Relaxed structures from a DFT study of Cu on Ga's site near the interface of amorphous Al2O3 on amorphous InGa3Zn2O8

They can include metastable forms and reference structures, such as a clean host or a free molecule. Learned potentials proposed many of the starting structures, and made any amorphous part.

A periodic cell (Al52CuGa29In10O158Zn20, charge -2), relaxed in HSE06:
270
Lattice="11 0 0 0 11 0 0 0 25.3497" pbc="T T T"
Ga 8.376 3.945 0.207
O 7.887 9.365 0.221
O 0.299 9.91 0.282
In 2.533 3.912 0.381
Zn 7.572 0.318 0.68
Zn 3.599 0.685 0.674
O 5.623 7.186 0.68
Ga 5.55 5.243 0.929
Ga 9.604 9.092 0.923
Ga 3.457 7.342 0.981
O 3.695 5.471 1.099
O 8.951 5.507 1.1
O 5.793 3.19 1.181
In 10.976 6.208 1.206
O 1.526 7.721 1.168
O 2.966 2.318 1.64
O 8.992 2.863 1.568
Zn 10.938 2.891 1.652
O 3.294 10.114 1.724
O 0.347 1.007 1.753
Zn 1.45 9.698 1.902
O 6.293 0.352 2.142
O 9.009 10.562 2.115
O 0.726 4.517 2.299
O 9.886 7.804 2.315
Ga 6.046 2.089 2.591
Zn 8.307 6.386 2.747
O 3.966 7.823 2.731
O 6.011 5.516 2.753
O 7.272 7.999 3.044
Ga 10.29 0.396 3.164
Zn 8.709 3.606 3.288
Ga 5.642 7.29 3.312
Ga 2.816 2.034 3.424
Ga 3.879 9.879 3.436
In 7.321 10.011 3.412
O 0.384 9.851 3.594
O 4.645 2.539 3.812
O 7.282 2.413 3.906
Zn 4.786 4.577 3.869
O 0.99 6.799 3.867
Ga 1.262 4.884 4.017
Ga 10.71 8.096 3.957
O 2.88 0.368 4.088
O 9.957 1.875 4.268
O 8.677 5.207 4.266
Zn 2.853 7.172 4.315
O 5.474 9.761 4.315
O 1.734 2.994 4.498
O 3.101 5.236 4.545
O 8.653 10.671 4.895
O 3.071 8.943 4.999
O 5.203 7.204 5.13
Zn 1.679 10.303 5.117
Ga 8.252 1.492 5.239
Ga 5.431 2.425 5.536
O 5.878 4.234 5.574
O 9.949 7.983 5.59
O 0.468 4.759 5.723
Zn 10.606 3.001 5.824
Ga 4.808 8.907 5.949
O 6.586 1.135 6.07
In 7.771 4.962 6.162
In 2.364 3.877 6.428
Zn 4.777 5.84 6.394
O 8.692 2.857 6.499
Zn 10.711 6.353 6.621
In 8.974 9.485 6.643
O 0.626 10.326 6.648
O 3.972 2.468 6.665
O 4.598 10.528 6.943
O 6.918 9.095 7.01
O 0.885 2.533 7.34
O 9.166 5.633 7.431
Ga 6.399 10.86 7.497
O 3.426 5.179 7.556
O 6.279 5.935 7.633
O 1.18 7.181 7.554
Zn 1.477 0.683 7.657
O 4.243 8.103 7.683
O 8.436 0.236 7.943
Ga 0.719 8.874 7.89
Ga 4.382 1.985 8.379
In 8.001 2.305 8.534
Zn 2.854 6.786 8.547
O 9.984 9.181 8.475
Ga 3.859 9.842 8.54
O 6.064 1.325 8.702
In 6.16 7.828 8.697
O 3.092 0.786 8.802
O 2.079 9.483 8.927
Ga 0.293 2.725 9.114
Ga 5.528 4.882 9.068
O 7.154 4.066 9.262
Zn 8.667 5.428 9.278
O 0.196 0.821 9.427
O 5.555 9.808 9.445
Ga 9.561 10.756 9.538
O 9.623 3.202 9.552
O 4.393 3.404 9.552
O 1.509 3.93 9.778
O 4.684 6.387 9.768
O 7.704 7.213 9.874
Zn 1.856 0.067 10.271
O 10.112 6.309 10.377
Zn 6.301 0.304 10.533
O 8.264 0.922 10.469
Ga 2.993 3.326 10.746
O 2.211 6.893 10.748
Ga 9.143 7.799 10.86
O 9.867 9.518 11.029
In 0.721 5.378 11.161
O 2.961 9.897 11.31
O 2.459 1.715 11.447
Ga 4.045 6.276 11.529
In 9.199 2.465 11.623
Ga 2.274 8.371 11.928
O 5.356 1.067 12.031
O 3.218 4.584 12.032
O 0.035 3.397 12.061
O 5.628 5.721 12.244
O 8.342 4.289 12.274
Zn 7.439 6.065 12.266
O 10.62 0.755 12.406
Zn 3.71 0.224 12.48
O 8.449 7.662 12.57
Ga 10.468 9.936 12.746
Ga 1.189 1.619 12.809
O 3.619 7.546 12.895
O 0.744 8.492 13.044
Cu 7.476 9.12 13.193
Zn 4.735 4.389 13.332
O 0.523 5.67 13.256
Ga 6.35 1.476 13.543
O 2.063 0.12 13.583
O 8.324 1.929 13.704
Al 0.063 4.052 13.731
O 6.224 3.325 13.8
Al 7.943 3.885 13.938
O 6.691 10.621 13.94
O 1.207 2.795 14.178
Al 0.728 7.092 14.236
O 9.772 10.166 14.457
O 9.608 3.984 14.702
Al 3.885 7.461 14.689
O 7.526 5.523 14.78
O 4.258 5.595 14.918
Ga 9.368 0.959 14.952
O 3.385 9.23 15.132
O 2.171 6.75 15.15
O 5.702 7.559 15.186
Al 2.085 10.463 15.205
O 10.338 7.283 15.272
O 5.52 1.407 15.356
Al 5.891 5.807 15.626
Al 6.468 10.96 15.629
O 3.232 3.405 15.673
Al 8.762 6.492 15.735
Al 2.662 5.116 15.843
Al 9.979 8.981 15.848
Al 1.577 2.547 15.929
O 2.309 0.939 16.121
O 10.557 1.876 16.086
O 8.319 8.239 16.076
O 0.698 9.633 16.055
O 8.116 0.308 16.205
O 0.843 4.276 16.198
Al 4.771 2.762 16.25
Al 9.968 3.619 16.473
O 5.834 4.178 16.552
O 5.724 9.769 16.597
Al 6.605 8.189 16.681
Al 4.073 9.261 16.773
O 8.166 2.894 16.996
O 9.087 5.205 16.957
O 6.856 6.366 17.162
O 4.152 7.607 17.191
Al 7.396 4.457 17.362
O 2.698 5.332 17.612
Al 8.058 1.294 17.669
O 2.938 10.168 17.66
O 4.359 1.986 17.766
Al 1.177 9.61 17.802
O 1.633 2.532 17.878
Al 2.764 1.005 17.964
Al 1.264 4.367 18.222
Al 2.937 6.963 18.219
O 10.302 9.124 18.213
O 10.392 3.481 18.295
O 1.482 7.949 18.268
O 6.591 0.632 18.38
O 6.939 8.537 18.439
O 0.973 0.197 18.629
O 9.446 0.868 18.648
Al 0.031 1.819 18.584
O 0.212 5.749 18.629
Al 7.354 6.859 18.919
Al 9.564 5.071 18.992
Al 10.84 7.449 18.998
O 7.611 4.775 19.101
O 9.087 6.872 19.142
Al 5.192 1.547 19.274
Al 6.469 10.046 19.371
Al 9.56 10.254 19.401
O 3.477 0.883 19.73
O 4.835 9.346 19.697
O 3.536 6.813 19.855
O 1.968 4.271 20.059
O 6.056 6.441 20.072
O 6.059 2.911 20.155
O 8.043 10.047 20.238
O 0.574 1.883 20.305
Al 1.079 0.143 20.508
Al 6.255 4.705 20.505
O 2.171 9.715 20.616
O 5.825 0.465 20.67
O 9.872 4.709 20.718
O 0.285 7.481 20.72
Al 5.008 7.815 20.657
Al 3.848 10.412 20.721
Al 3.023 5.479 20.841
O 10.523 10.336 20.835
Al 1.422 3.053 21.223
O 4.466 4.596 21.391
Al 6.671 1.822 21.488
Al 0.154 5.812 21.557
Al 1.826 8.131 21.553
O 6.354 8.541 21.657
O 3.693 8.25 21.903
Al 7.698 9.554 21.904
O 8.343 2.344 21.978
O 7.275 4.886 22.031
O 1.91 6.249 21.97
Al 8.948 4.207 22.151
O 1.115 0.379 22.308
O 2.786 2.448 22.251
O 0.542 3.991 22.396
O 4.006 10.929 22.508
Al 4.234 3.384 22.65
Al 10.727 10.172 22.623
O 9.191 9.054 22.737
O 9.902 6.025 22.811
O 7.216 0.087 22.87
O 5.721 2.45 22.851
Al 2.58 0.834 23.052
O 0.911 8.819 23.056
Al 6.656 5.787 23.43
O 5.087 6.411 23.41
Al 8.536 1.357 23.462
Al 4.319 7.941 23.488
Al 5.479 10.823 23.522
Al 9.346 7.474 23.553
O 10.034 0.479 23.893
O 9.332 3.758 23.929
O 7.672 7.114 24.034
Al 0.094 3.982 24.054
O 5.484 9.168 24.157
O 4.119 3.495 24.405
O 2.988 8.046 24.64
O 2.16 0.578 24.706
Al 5.773 2.599 24.761
O 6.703 4.594 24.81
Al 1.155 8.405 24.788
O 5.173 0.877 24.896
O 7.588 1.914 24.854
O 0.98 5.165 24.99
O 10.357 7.724 24.991
O 0.564 2.609 25.064
Al 6.676 8.201 25.056
Al 0.453 0.767 25.234

A periodic cell (Al52CuGa29In10O158Zn20, charge -2), relaxed in HSE06:
270
Lattice="11 0 0 0 11 0 0 0 25.3497" pbc="T T T"
Ga 8.391 3.95 0.221
O 7.903 9.377 0.227
O 0.306 9.929 0.291
In 2.546 3.931 0.388
Zn 7.596 0.331 0.676
Zn 3.609 0.695 0.67
O 5.657 7.203 0.725
Ga 5.562 5.247 0.931
Ga 9.621 9.103 0.923
Ga 3.458 7.361 0.979
O 3.708 5.493 1.101
O 8.981 5.509 1.11
O 5.811 3.196 1.189
In 0 6.216 1.192
O 1.537 7.741 1.166
O 2.984 2.329 1.631
O 9.015 2.867 1.58
Zn 10.961 2.907 1.668
O 3.323 10.117 1.714
O 0.364 1.02 1.778
Zn 1.473 9.743 1.901
O 6.313 0.367 2.13
O 9.037 10.578 2.114
O 0.772 4.531 2.299
O 9.918 7.809 2.301
Ga 6.074 2.099 2.601
O 3.981 7.836 2.725
O 6.028 5.506 2.755
Zn 8.349 6.393 2.76
O 7.31 8.008 3.03
Ga 10.301 0.411 3.195
Ga 5.672 7.296 3.245
Zn 8.737 3.594 3.308
Ga 2.849 2.05 3.413
Ga 3.924 9.885 3.426
In 7.348 10.024 3.387
O 0.417 9.867 3.594
O 4.672 2.549 3.819
O 7.306 2.41 3.921
Zn 4.821 4.58 3.898
O 1.04 6.8 3.865
Ga 10.766 8.106 3.924
Ga 1.307 4.888 4.025
O 2.929 0.383 4.064
O 9.972 1.898 4.309
O 8.697 5.203 4.276
Zn 2.89 7.198 4.324
O 5.518 9.801 4.31
O 1.789 3.021 4.494
O 3.146 5.261 4.623
O 8.68 10.691 4.874
O 3.134 8.963 4.998
O 5.263 7.237 5.077
Zn 1.747 10.326 5.101
Ga 8.255 1.503 5.282
O 9.961 7.962 5.525
Ga 5.431 2.403 5.556
O 5.875 4.216 5.604
O 0.511 4.76 5.735
Zn 10.6 3.028 5.867
Ga 4.895 8.925 5.948
O 6.593 1.121 6.087
In 7.763 4.974 6.155
Zn 4.781 5.929 6.341
In 2.41 3.893 6.45
O 8.674 2.88 6.553
Zn 10.732 6.372 6.563
In 8.945 9.444 6.566
O 0.701 10.337 6.617
O 3.968 2.446 6.684
O 6.912 9.048 7.002
O 4.635 10.525 6.961
O 0.91 2.566 7.343
O 9.168 5.699 7.395
O 1.241 7.151 7.484
Ga 6.433 10.837 7.543
Zn 1.478 0.707 7.643
O 3.574 5.147 7.624
O 6.292 5.947 7.593
O 4.29 8.077 7.665
Ga 0.753 8.853 7.814
O 8.408 0.219 7.92
O 10.003 9.153 8.309
Ga 4.355 1.92 8.399
Ga 3.877 9.803 8.536
In 7.955 2.334 8.624
Zn 2.848 6.828 8.607
O 6.062 1.335 8.721
In 6.19 7.772 8.747
O 3.086 0.701 8.793
Ga 5.278 4.863 8.86
O 2.098 9.38 8.916
Ga 0.265 2.729 9.112
Zn 8.89 5.343 9.226
O 0.18 0.826 9.367
O 7 4.157 9.371
O 5.625 9.791 9.421
Ga 9.569 10.709 9.444
O 9.601 3.297 9.502
O 4.312 3.342 9.561
O 1.476 3.911 9.809
O 4.659 6.39 9.76
O 7.628 7.042 10.092
Zn 1.819 10.981 10.252
O 8.284 0.948 10.416
O 10.115 6.285 10.447
Zn 6.333 0.296 10.554
Ga 2.936 3.257 10.791
O 2.2 6.845 10.77
O 9.901 9.466 10.805
Ga 9.113 7.745 10.962
Zn 7.069 5.224 11.186
In 0.703 5.306 11.26
O 3.004 9.842 11.259
O 2.413 1.623 11.422
Ga 4.005 6.244 11.534
In 9.275 2.299 11.737
Ga 2.261 8.359 11.941
O 5.373 1.097 12.01
O 0.026 3.36 12.147
O 3.186 4.534 12.055
O 8.306 4.144 12.152
O 5.614 5.707 12.226
O 10.6 0.561 12.343
Zn 3.766 0.162 12.449
O 8.913 8.202 12.74
Ga 10.203 9.691 12.713
Ga 1.165 1.402 12.801
O 3.625 7.533 12.895
O 0.746 8.443 13.037
O 0.534 5.606 13.319
Cu 7.506 9.283 13.259
Zn 4.715 4.393 13.357
O 2.165 0.016 13.575
Ga 6.347 1.497 13.557
O 8.31 1.81 13.676
O 6.243 3.353 13.781
Al 0.15 3.98 13.911
Al 7.915 4.02 13.863
O 6.483 10.617 13.976
O 1.17 2.552 14.167
Al 0.723 7.071 14.237
O 9.812 10.194 14.532
O 9.537 3.906 14.665
Al 3.885 7.466 14.687
O 7.533 5.553 14.811
O 4.259 5.604 14.915
Ga 9.347 0.94 14.991
O 2.175 6.768 15.153
O 5.695 7.585 15.222
O 3.406 9.202 15.18
Al 2.107 10.425 15.211
O 10.352 7.274 15.302
O 5.501 1.473 15.38
O 3.222 3.41 15.638
Al 5.893 5.836 15.628
Al 8.763 6.518 15.748
Al 6.382 10.995 15.667
O 0.802 4.267 15.848
Al 2.608 5.113 15.798
Al 1.599 2.518 15.896
Al 10.009 8.98 15.853
O 2.316 0.91 16.135
O 8.336 8.261 16.101
O 0.733 9.603 16.082
O 8.041 0.338 16.212
O 10.514 1.865 16.175
Al 4.754 2.807 16.272
Al 9.912 3.613 16.45
O 5.816 4.217 16.573
Al 6.626 8.216 16.694
O 5.707 9.78 16.661
Al 4.07 9.219 16.824
O 8.153 2.922 17.045
O 9.102 5.218 16.961
O 6.872 6.388 17.178
O 4.146 7.566 17.238
Al 7.388 4.493 17.365
O 2.597 5.299 17.58
Al 8.03 1.31 17.677
O 2.953 10.158 17.705
O 4.337 2.022 17.785
O 1.629 2.579 17.822
Al 1.191 9.607 17.82
Al 2.762 1.002 17.958
Al 2.903 6.92 18.219
O 10.314 9.141 18.25
O 10.435 3.523 18.264
O 1.478 7.944 18.294
O 6.567 0.659 18.406
Al 1.28 4.342 18.382
Al 0.013 1.817 18.499
O 6.949 8.553 18.461
O 0.981 0.221 18.603
O 9.427 0.879 18.647
O 0.236 5.752 18.706
Al 7.358 6.872 18.929
Al 9.564 5.086 18.99
Al 10.839 7.468 19.023
O 7.614 4.797 19.111
O 9.095 6.883 19.142
Al 5.174 1.575 19.288
Al 6.459 10.063 19.371
Al 9.547 10.272 19.411
O 3.455 0.908 19.741
O 4.831 9.358 19.709
O 3.529 6.783 19.85
O 2.008 4.245 20.103
O 6.06 6.457 20.085
O 0.576 1.915 20.247
O 6.052 2.932 20.171
O 8.028 10.072 20.253
Al 1.079 0.177 20.486
Al 6.265 4.723 20.517
O 2.168 9.739 20.627
O 5.795 0.485 20.688
O 9.865 4.715 20.72
O 0.265 7.515 20.75
Al 5 7.823 20.652
Al 3.849 10.439 20.721
O 10.522 10.373 20.834
Al 3.031 5.488 20.885
Al 1.417 3.021 21.251
O 4.478 4.62 21.431
Al 6.668 1.833 21.495
Al 0.137 5.83 21.554
Al 1.816 8.153 21.56
O 6.339 8.552 21.678
O 3.685 8.227 21.901
Al 7.691 9.562 21.913
O 8.343 2.353 21.981
O 7.281 4.899 22.044
O 1.887 6.256 21.976
Al 8.952 4.212 22.16
O 1.108 0.441 22.289
O 2.799 2.456 22.275
O 0.528 3.977 22.398
O 4 10.919 22.52
Al 10.73 10.205 22.616
Al 4.246 3.393 22.67
O 9.196 9.07 22.733
O 9.897 6.031 22.816
O 7.217 0.098 22.877
O 5.731 2.46 22.866
Al 2.58 0.836 23.058
O 0.925 8.867 23.061
Al 6.668 5.8 23.444
Al 8.54 1.369 23.464
O 5.1 6.428 23.462
Al 4.332 7.959 23.486
Al 5.482 10.831 23.526
Al 9.354 7.49 23.551
O 10.038 0.493 23.898
O 9.336 3.762 23.938
O 7.684 7.13 24.043
Al 0.099 3.981 24.06
O 5.491 9.18 24.174
O 4.137 3.512 24.423
O 2.997 8.066 24.637
O 2.157 0.577 24.709
Al 5.785 2.604 24.772
O 6.722 4.608 24.824
Al 1.166 8.434 24.789
O 5.178 0.888 24.896
O 7.599 1.926 24.861
O 0.994 5.169 24.981
O 10.375 7.74 24.981
O 0.569 2.616 25.078
Al 6.687 8.212 25.068
Al 0.456 0.781 25.248

A periodic cell (Al52CuGa29In10O158Zn20, charge +4), relaxed in HSE06:
270
Lattice="11 0 0 0 11 0 0 0 25.3497" pbc="T T T"
Ga 8.296 3.916 0.24
O 7.891 9.399 0.197
O 0.295 9.918 0.293
In 2.523 3.888 0.381
O 5.497 7.122 0.368
Zn 7.582 0.346 0.656
Zn 3.636 0.693 0.706
Ga 5.527 5.238 0.891
Ga 9.597 9.116 0.928
O 8.903 5.503 1.039
Ga 3.417 7.292 0.987
O 5.885 3.252 1.178
O 3.672 5.43 1.16
In 10.953 6.199 1.237
O 1.519 7.726 1.208
O 8.987 2.868 1.612
O 3.02 2.33 1.66
Zn 10.928 2.905 1.699
O 0.385 1.027 1.786
O 3.278 10.169 1.794
Zn 1.45 9.694 1.917
O 6.29 0.393 2.12
O 9.004 10.583 2.114
O 0.701 4.53 2.348
O 9.848 7.804 2.315
Ga 6.057 2.119 2.584
O 6.004 5.581 2.703
Zn 8.251 6.44 2.656
O 3.973 7.825 2.7
O 7.186 8.075 2.845
Ga 10.293 0.408 3.148
Zn 8.657 3.683 3.275
Ga 5.627 7.327 3.318
Ga 2.811 2.03 3.427
In 7.284 10.045 3.386
Ga 3.86 9.991 3.491
O 0.359 9.852 3.609
O 4.651 2.556 3.809
Zn 4.741 4.586 3.752
O 0.947 6.79 3.902
Ga 10.676 8.101 3.94
O 7.255 2.447 3.957
Ga 1.268 4.897 4.052
O 2.828 0.412 4.206
O 8.675 5.303 4.21
Zn 2.796 7.216 4.197
O 9.991 1.853 4.309
O 5.448 9.874 4.381
O 1.779 3.035 4.516
O 3.142 5.299 4.613
O 8.578 10.691 4.907
O 3.014 8.955 4.987
O 5.301 7.319 5.137
Zn 1.582 10.293 5.138
Ga 8.303 1.534 5.229
Ga 5.502 2.49 5.499
O 5.871 4.309 5.509
O 9.99 8.028 5.612
Zn 10.666 2.989 5.816
O 0.522 4.748 5.786
Ga 4.681 8.933 5.928
In 7.76 5.053 6.067
O 6.673 1.261 6.209
Zn 4.754 5.885 6.222
In 2.446 3.83 6.418
O 8.711 2.965 6.479
Zn 10.711 6.355 6.534
In 9.057 9.558 6.625
O 4.092 2.469 6.72
O 0.569 10.276 6.748
O 4.603 10.505 7.014
O 7.065 9.17 7.211
O 0.957 2.528 7.356
O 9.086 5.817 7.375
Ga 6.38 10.863 7.409
O 3.591 5.109 7.592
O 6.261 5.964 7.567
O 1.174 7.085 7.584
Zn 1.507 0.669 7.676
O 4.217 8.089 7.658
O 8.791 0.328 7.912
Ga 0.745 8.785 7.892
Ga 4.431 1.853 8.407
In 8.011 2.27 8.418
Zn 2.851 6.77 8.526
In 6.138 7.799 8.632
O 9.924 8.962 8.57
Ga 3.864 9.785 8.632
Ga 5.217 4.839 8.714
O 3.112 0.691 8.849
O 6.146 1.183 8.79
O 2.075 9.376 8.966
Ga 0.319 2.756 9.105
Zn 8.924 5.157 9.111
O 6.995 4.086 9.264
O 0.282 0.914 9.486
O 9.597 3.24 9.455
Ga 9.723 10.821 9.5
O 4.408 3.286 9.583
O 5.473 9.631 9.646
O 4.659 6.343 9.707
O 1.569 3.875 9.875
O 7.669 7.302 10.073
O 10.119 6.271 10.216
Ga 9.564 8.01 10.24
Zn 1.801 10.957 10.293
O 8.351 0.738 10.513
Zn 6.387 0.128 10.579
O 2.169 6.767 10.715
Ga 3.052 3.248 10.835
O 10.624 9.621 10.805
Zn 6.891 4.735 11.054
In 0.642 5.297 11.11
O 2.932 9.847 11.332
Ga 4.107 6.281 11.454
O 2.562 1.65 11.594
In 9.222 2.186 11.741
Cu 7.272 7.511 11.82
Ga 2.154 8.31 11.781
O 8.76 8.489 11.92
O 10.95 3.283 12.025
O 3.603 4.556 12.039
O 6.031 6.2 11.955
O 8.243 4.052 12.152
O 5.565 0.701 12.343
Zn 3.754 0.091 12.524
Ga 10.313 9.707 12.636
O 10.562 0.651 12.711
O 3.575 7.525 12.757
Ga 1.258 1.371 12.905
O 0.713 8.327 13.016
O 0.438 5.504 13.183
O 6.613 8.416 13.542
O 8.16 1.54 13.6
O 6.854 9.584 13.607
Ga 6.329 1.724 13.657
Al 0.019 3.883 13.704
O 2.184 10.966 13.713
O 6.214 3.566 13.829
Al 7.883 4.284 13.847
Zn 4.442 4.429 13.758
Al 0.642 6.927 14.115
O 1.244 2.682 14.152
O 9.71 9.95 14.394
Al 3.583 7.413 14.504
O 9.467 3.869 14.595
O 4.801 6.189 14.704
Ga 9.341 0.753 14.794
O 7.564 5.803 14.789
O 2.129 6.506 15.005
O 3.47 9.055 15.146
O 10.361 7.177 15.256
O 5.509 1.464 15.366
O 3.487 3.781 15.409
Al 2.228 10.402 15.378
Al 6.022 5.848 15.83
Al 10.172 8.921 15.751
Al 1.253 2.338 15.917
Al 2.285 4.999 15.948
Al 8.779 6.554 15.914
O 10.479 1.772 15.973
O 0.699 4.158 15.99
O 8.06 0.236 16.145
O 2.373 1.011 16.119
O 0.763 9.608 16.127
O 8.563 8.343 16.246
Al 4.739 2.891 16.293
Al 6.297 0.281 16.39
Al 9.883 3.553 16.415
O 5.813 9.594 16.465
O 5.914 4.256 16.643
Al 4.155 9.022 16.812
O 8.216 2.788 16.947
O 9.01 5.122 16.941
O 6.916 6.7 17.106
Al 7.065 8.507 17.07
O 4.234 7.361 17.154
Al 7.47 4.241 17.48
O 2.998 10.117 17.458
Al 8.234 1.212 17.639
O 2.611 5.209 17.646
O 4.312 2.065 17.76
O 1.581 2.549 17.832
Al 1.236 9.537 17.923
Al 2.771 0.986 17.977
O 6.547 0.817 18.059
O 10.351 3.416 18.28
Al 3.025 6.827 18.292
O 1.592 7.844 18.252
O 10.46 9.081 18.426
Al 1.28 4.279 18.476
O 1.091 0.214 18.608
O 0.228 5.681 18.606
O 9.535 0.763 18.652
Al 0.049 1.783 18.655
O 7.139 8.601 18.755
Al 9.601 5.035 19.034
Al 10.918 7.389 19.05
O 7.617 4.792 19.11
Al 7.402 6.799 19.054
O 9.138 6.821 19.094
Al 5.217 1.506 19.27
Al 9.608 10.188 19.53
O 3.552 0.733 19.668
O 4.79 9.152 19.745
O 3.567 6.697 19.946
Al 6.46 9.744 19.983
O 6.102 2.859 20.147
O 6.085 6.398 20.133
O 1.968 4.217 20.17
O 0.61 1.869 20.328
O 8.146 10.18 20.42
Al 1.11 0.123 20.537
O 5.964 0.427 20.528
O 2.072 9.617 20.494
Al 6.215 4.634 20.578
O 9.914 4.701 20.739
Al 3.755 10.197 20.746
O 0.291 7.384 20.774
Al 5.005 7.643 20.92
O 10.573 10.361 20.929
Al 3.03 5.421 20.975
Al 1.416 2.988 21.345
O 4.483 4.512 21.416
Al 6.77 1.72 21.519
O 6.459 8.741 21.528
Al 1.779 8.114 21.61
Al 0.178 5.761 21.665
O 8.405 2.391 21.943
O 3.625 8.431 21.936
O 7.287 4.886 22.03
O 1.938 6.241 22.072
Al 7.834 9.674 22.093
Al 8.95 4.223 22.157
O 1.217 0.359 22.31
O 2.804 2.423 22.299
O 4.067 10.96 22.444
O 0.547 3.985 22.458
Al 4.27 3.305 22.667
Al 10.785 10.222 22.71
O 5.751 2.391 22.836
O 5.177 6.683 22.809
O 7.21 0.188 22.865
O 9.87 5.943 22.888
O 9.277 9.073 22.861
Al 2.655 0.807 23.094
O 0.927 8.826 23.09
Al 6.618 5.862 23.356
Al 4.292 8.034 23.521
Al 5.507 10.912 23.514
Al 8.752 1.694 23.554
Al 9.357 7.446 23.607
O 10.117 0.586 23.919
O 9.339 3.588 23.938
O 7.639 7.175 23.974
Al 0.091 3.988 24.119
O 5.506 9.231 24.108
O 4.157 3.542 24.404
O 2.968 7.999 24.65
O 2.199 0.56 24.734
O 6.647 4.65 24.72
Al 5.792 2.629 24.754
Al 1.141 8.392 24.823
O 5.174 0.922 24.907
O 7.596 1.991 24.881
O 0.97 5.189 25.021
O 10.364 7.705 25.029
Al 6.673 8.254 25.038
O 0.63 2.635 25.118
Al 0.506 0.785 25.282
